Compound  Space group  Case  Theory  Remark  Result
Cs2AuRhF6  Fm-3m  -  DD-r2SCANH  -  E_onset (α = 10 μm⁻¹) 4.577 eV; reflectivity at 589 nm 8.285 %; index of refraction n for 589 nm light 1.808; absorption index k at 589 nm 0.000; index of refraction n for 193 nm light 1.033; absorption index k at 193 nm 0.639
Li2NiBr5  Cm  (010)-plane biaxial strain: +1.6%  HSE06  -  calculated band gap Eg 0.99 eV
Mo3RuCN  Imm2  -  MACE-MPA-0 (machine-learned potential)  without LO-TO splitting  ω_max(Γ) 479 cm-1
MnAu2Sn  Fm-3m  -  HSE12s  -  calculated band gap Eg 0.00 eV
Pt5Ru2Al7  Cmmm  -  BEEF-vdW  -  mean density of states in a window of roughly ±0.4 eV centred on EF 0.397 states/eV per atom
ScNi2  Fd-3m  at 10 GPa  r2SCAN+rVV10  -  mean density of states in a window of roughly ±0.2 eV centred on EF 0.611 states/eV per atom
Al3P2Sb  Immm  -  r²SCAN  -  mean density of states in a window of roughly ±0.2 eV centred on EF 0.217 states/eV per atom
InGa4Al2N7  R3m  -  HSE06  -  calculated band gap Eg 2.02 eV
alpha-molybdenum monoboride  -  uniaxially strained by +3% along [001]  HSE06  -  mean density of states in a window of roughly ±0.2 eV centred on EF 0.268 states/eV per atom; E(ε) − E(0) 13.74 meV per atom; uniaxial normal stress (compression negative) 14.20 GPa
SeS (selenium monosulfide)  C2  -  r2SCAN+D4  -  volume per atom 27.7 Å³ per atom
LiZnCdGaSe4  I-4  -  HSE06  -  length of lattice vector a 5.910 Å; unit-cell edge length c 11.30 Å; ρ_calc 4.798 g/cm3; average nearest-neighbour interatomic distance 2.472 Å; minimum first-shell distance around Li 2.556 Å; longest Li–X distance (X = first-shell neighbor) 2.556 Å
TaNb2CN2  P-3m1  -  r²SCAN  -  formation enthalpy -0.98 eV/atom
MnPd5Si  P4/mmm  (001)-plane biaxial strain: +1.2%  MACE-MPA-0 (machine-learned potential)  -  E(ε) − E(0) 2.976 meV per atom; ⟨σ∥⟩ (tension positive) 2.516 GPa
La2CoAuC  P4/mmm  -  r2SCAN+rVV10  -  volume per atom 20.7 Å³ per atom
Zr2TiWN4  C2/m  -  PBEsol  -  formation enthalpy -1.49 eV/atom
La2Ni3MnPb4  P-4m2  -  r²SCAN  not the ground state  mean density of states in a window of roughly ±0.2 eV centred on EF 0.597 states/eV per atom; largest local magnetic moment (spin contribution) 4.180 μ_B
Mn7PdN2  P4/mmm  -  MACE-MPA-0 (machine-learned potential)  not the ground state  Hill shear modulus 95.71 GPa; VRH-averaged elastic modulus E 237.3 GPa; elastic stiffness coefficient c11 267.1 GPa; elastic stiffness coefficient c12 76.52 GPa; elastic stiffness coefficient c13 97.15 GPa; elastic stiffness coefficient c33 296.0 GPa
GaAlP2  Cm  -  r²SCAN  doubtful  electron band mass 0.32 m0
HgCd4S2Te3  R3m  -  PET-OMAD-S (machine-learned potential)  -  softest optical mode frequency at q = 0 (negative if unstable) 17.26 cm-1
LuB12  Fm-3m  -  r2SCAN-L  -  volume per atom 7.9 Å³ per atom
IrBiS  P213  -  HSE06  -  calculated band gap Eg 1.47 eV
Sc5Hf3As8  R-3m  -  SevenNet-l3i5 (machine-learned potential)  -  volume per atom 20.3 Å³ per atom
CaAg4P2  R-3m  -  r²SCAN  -  ρ_calc 6.721 g/cm3; average nearest-neighbour interatomic distance 2.668 Å; length of lattice vector a 4.437 Å; unit-cell edge length c 23.20 Å; mean distance between the Ag site and its first-shell neighbors 2.813 Å
Ti2MoGe2Si4  C222  (100)-plane biaxial strain: +0.75%  r²SCAN  -  longest Ge–X distance (X = first-shell neighbor) 2.780 Å; strain perpendicular to the (100) plane -0.274 %
RbBrF2  R-3m  in the CsBrF2 lattice  r²SCAN  -  Hill shear modulus 1.97 GPa; VRH-averaged elastic modulus E 5.33 GPa; elastic stiffness coefficient c11 11.78 GPa; elastic stiffness coefficient c12 2.68 GPa; elastic stiffness coefficient c13 3.45 GPa
SnVPt2Se8  P2/m  -  HSE06  -  calculated band gap Eg 0.00 eV
K2NaYCl6  R-3  -  HSE06  -  calculated band gap Eg 6.73 eV
MoReS4  P-6m2  in the MoReSe4 lattice  LAK  -  mean density of states in a window of roughly ±0.2 eV centred on EF 0.402 states/eV per atom
Au3BiSe4  C2/m  -  HSE06  -  mean density of states in a window of roughly ±0.2 eV centred on EF 0.150 states/eV per atom
Sr2Ca3Ir2  C2/m  -  PET-OMat-S (machine-learned potential)  -  formation enthalpy -0.24 eV/atom
ScCuTe2  R-3m  -  HSE06  -  volume per atom 24.5 Å³ per atom
AgAu5In4Sb4  P-1  at 6 GPa  PET-MAD-S 1.6 (machine-learned potential)  -  volume per atom 22.3 Å³ per atom